Calculated properties

Te-doped GaAs (F-43m, 6.25% of As sites substituted, 1.4×10²¹ cm⁻³), neutral dopants in a periodic supercell, undoped r2SCAN lattice parameters, without SOC by r²SCAN (remark: not checked against measurements; the sampled k-points may miss some valleys) → Fermi level position above the CBM 0.820 eV